Computed values

| Compound | Symmetry | Case | Functional | Remark | Result |
|---|---|---|---|---|---|
| Ga2LaNi2Sc | No. 164 | - | HSE06 | - | DOS within ~0.4 eV of E_F 0.635 states/eV per atom |
| D024 TiPd3 | P63/mmc | Fe substituting for Ti (site 2 of 2), 1 in 12 | PBEsol | - | DOS within ~0.4 eV of E_F 0.392 states/eV per atom; spin polarization around the Fermi energy -22.50 %; net spin magnetic moment per cell 4.603 μB; max. atomic spin moment m_s 3.425 μB |
| BaPt2Ga2 | P4/nmm | neutral Ba vacancy, 30-atom cell | r2SCAN+SOC | - | DOS within ~0.4 eV of E_F 0.495 states/eV per atom |
| IrSi2Y2 | No. 12 | substitutional Ge impurity at the Si site (next to 1 Ir, 1 Si and 7 Y), sublattice concentration 1/12 | PBEsol | doubtful: the average over energy may be far from the value at the Fermi level itself, and can even change the other way | DOS within ~0.4 eV of E_F 0.588 states/eV per atom |